DFT results

According to DFT (r2SCAN), Hf on Zr's site next to Hf on Zr's site in monoclinic ZrO2 (P21/c) (charge 0) has a mean Bader charge on 2 O atoms at 1.3 Å from the defect centre of -1.36 e, a mean Bader charge on 2 O atoms at 2.8 Å from the defect centre of -1.30 e, a mean Bader charge on 2 O atoms at 2.9 Å from the defect centre of -1.36 e, a mean Bader charge on 2 O atoms at 3.1 Å from the defect centre of -1.36 e, a mean Bader charge on 2 O atoms at 3.3 Å from the defect centre of -1.30 e and a mean Bader charge on 2 O atoms at 3.9 Å from the defect centre of -1.30 e.
According to rev-vdW-DF2, As on Sn's site in free-standing monolayer 1T-SnSe2 (remark: such values missed their lab check) has a (0/+) charge transition level above the VBM of -0.24 eV, a (0/+) charge transition level below the CBM of 0.95 eV, a defect level ε(+1/0) with respect to the vacuum level of -6.41 eV, a (−/0) charge transition level above the VBM of 0.40 eV, a (−/0) charge transition level below the CBM of 0.31 eV and a defect level ε(0/-1) with respect to the vacuum level of -5.77 eV.
According to optB86b-vdW on r2SCAN geometries, Be solute in cobalt disilicide (CoSi2) (Fm-3m) (rich limits set by the pure elements or spontaneous vacancies, ignoring other compounds) (remark: the same calculation in r2SCAN missed its lab check; this route is in doubt) has an equilibrium activation energy Q for diffusion via Si vacancies in the Co-rich limit, measured from its lowest-energy site of 2.99 eV and an equilibrium activation energy Q for diffusion via Si vacancies in the Si-rich limit, measured from its lowest-energy site of 4.53 eV.
At the DFT (r2SCAN) level, an Bi atom inserted into amorphous Ta4N (relaxed from the largest voids, mean over sites) (remark: a learned potential made the glass) shows a Bader charge of Bi at its equilibrium site of -0.88 e, a Bader volume of Bi at its equilibrium site of 24.2 Å3, a Bi magmom, relaxed site of 0 μB and a separation of the bismuth atom from its closest neighbor in the relaxed state of 2.74 angstrom.
According to HSE06-D3(BJ)//r2SCAN+rVV10, the reaction O-H* + GeF4 → O-GeF3* + HF (first ligand exchange) on hydroxylated Al2O3(0001) of the α phase, with 15.3 bridging OH groups per nm² (1.37 nm² cell) (remark: r2SCAN+rVV10 missed its lab check on barriers; the path ends above the lowest product, and the step's own rise may be far lower) has an overall Ea (max. rise from any state to a later state, incl. desorption) of 0.99 eV.
At the DFT (r2SCAN) level, an O atom (bonded to 3 Ga; 2.98 Å from the defect) at interstitial H (charge -1; as H on metal; nearest metals Ga at 1.6 Å, Ga at 2.5 Å, Ga at 3.0 Å, Ga at 3.2 Å and Ga at 3.3 Å) in a-Ga2O3 (remark: not checked against measurements; a learned potential made the glass; usually not the lowest form at this charge; includes a lasting rearrangement of the glass; without the cell's charged background, about 0.2 eV higher per unit of positive charge; with the core hole its sign may differ) shows an initial-state chemical shift of the O 1s binding energy from its mean in the defect-free film of -0.01 eV and an initial-state chemical shift of the O 1s XPS binding energy from the same atom's defect-free value of 0.00 eV.
According to hybrid DFT (HSE06), an O–Ti defect pair (O_{i}–Ti_{Hf}) in ferroelectric orthorhombic hafnium dioxide (charge +1, spin 1/2, about C1 symmetry, nucleus: O with 1 O at 1.31 Å, 1 Ti at 2.16 Å and 1 Hf at 2.22 Å, part of the defect and with the most spin) (remark: this charge is never the stable one; the electron may be partly the host's own) has an oxygen-17 hyperfine interaction tensor eigenvalue closest to zero of 43.0 MHz, a ¹⁷O A-tensor eigenvalue of intermediate magnitude of 48.0 MHz, an oxygen-17 hyperfine interaction tensor eigenvalue farthest from zero of -224 MHz and an A_iso^core(¹⁷O) of 75.8 MHz.
According to r2SCAN + T-matrix and Boltzmann transport, In-site Li (LiIn) in c-indium sesquioxide (C2-symmetric In site, charge +1, 1 unpaired electron, no free-carrier scattering, 1e20 defects/cm³) (remark: this method missed its lab check on dopants that give free carriers; leaves out scattering by the defect's spin or reorientation; rough, as an atom is too loosely held to be harmonic) has a mean phonon-defect scattering rate at 0.5 THz (mass perturbation only) of 0.013 ns⁻¹, a mean phonon-defect scattering rate at 1 THz (mass perturbation only) of 0.20 ns⁻¹, a mean phonon-defect scattering rate at 1.5 THz (mass perturbation only) of 0.91 ns⁻¹, a mean phonon-defect scattering rate at 2 THz (mass perturbation only) of 2.6 ns⁻¹, a mean phonon-defect scattering rate at 3 THz (mass perturbation only) of 11 ns⁻¹ and a mean phonon-defect scattering rate at 4 THz (mass perturbation only) of 36 ns⁻¹.
According to LAK on r2SCAN geometries, an In atom (bonded to 6 O; 3.44 Å from the defect) at an O vacancy holding two H (charge 0; as two H on metals; the missing O was bonded to 2 In and 2 Ga; nearest metals Ga at 1.6 Å, Ga at 1.9 Å, In at 2.9 Å, In at 3.4 Å and In at 3.5 Å) in amorphous In-Ga-Zn-O (In:Ga:Zn = 3:2:1) (remark: such values missed their lab check, which had only other elements; a learned potential made the glass; includes a lasting rearrangement of the glass) has an indium-115 quadrupolar coupling C_Q of -115 MHz.
At the PBEsol on HSE06 geometries level, a vacancy–S defect pair (VB–SN) in zinc-blende boron nitride (charge -1, spin 1/2, about C3v symmetry) shows a summed spin population Σρ(B) of 0.10 electrons, a summed spin population Σρ(N) of 0.61 electrons and a summed spin population Σρ(S) of 0.29 electrons.
At the PBEsol ΔSCF on r2SCAN geometries level, a Ru atom (bonded to 11 Ru at 2.64 to 2.73 Å and 1 Al at 2.77 Å; bonded to the added Al; 2.0 Å into the electrode from the electrode's outer plane) at Al on Ru's site (in the electrode's outer plane) in a stack of amorphous SiO2 film with Ru(0001) top and bottom electrodes and 1.1 × 10¹⁴ cm⁻² of extra oxygen (remark: atoms' shifts narrowly missed their lab check; one small model of the interface) shows a XPS binding-energy shift of Ru 3d from the same atom's defect-free value of -0.29 eV, a Ru 3d initial-state shift referenced to the same atom without the defect of -0.29 eV and a screening part of the defect-induced Ru 3d core-level shift (same atom, with vs. without the defect) of 0.00 eV.
According to r2SCAN+rVV10//rev-vdW-DF2, the reaction cyclo[CH2CH2CH2CH2CH]* → cyclo[CH2CH2CH2CHCH]* + H* on Si/Ti-terminated C54-TiSi2(131) (axes a < b < c) (remark: the same calculation in rev-vdW-DF2 missed its lab check) has an energy barrier for the surface reaction from the adsorbed initial state of 0.80 eV.
According to ωB97M-V//ωB97X-D3(BJ), the gas-phase dissociative ionization e⁻ + Bi(NMe2)2 → Bi(NMe2) + NMe2⁺ (rearranged) + 2 e⁻ (remark: not checked against measurements; a ground state's spin is unsure) has a thermodynamic threshold energy at 0 K of 7.19 eV.
According to r2SCAN+rVV10, one He atom in Y2O3 (amorphous) (at one cell's bottleneck, in a ring of 3 Y and 3 O atoms, centred 1.93 Å from the nearest atom of the undisturbed glass, closest contact He to O 2.12 Å) (remark: not checked against measurements; a learned potential made the glass) has a permeation activation energy EP (maximum along the most favorable pathway through the glass, measured from the free gas) of 1.40 eV, a diffusion barrier (highest point on the lowest-barrier path through the glass, relative to the lowest-energy site) of 1.13 eV and a change in the permeation barrier due to zero-point motion of 0.09 eV.
At the RPBE level, Ni at the Σ19 (331)[1-10] symmetric tilt grain boundary in fcc Cu (one solute atom per 1.11 nm²) (remark: only its sign in r2SCAN was checked against measurements) shows a Rice-Wang ΔW_sep per solute, most favorable free-surface site on either side of the fracture (< 0 embrittling) of 0.06 eV.
According to r2SCAN-D4//rev-vdW-DF2, the sublimation Mg2(tBu)4(s) → Mg2(tBu)4(g) (molecular crystal, space group P21/c, 4 formula units per primitive cell) (remark: the same calculation in rev-vdW-DF2 missed its lab check on differences between like compounds) has a static sublimation energy without vibrational contributions of 112.5 kJ/mol, a Δ_subH at 298 K (approximated by static Δ_subE − 2RT) of 107.6 kJ/mol and a D4 dispersion correction to the static sublimation energy of 70.6 kJ/mol.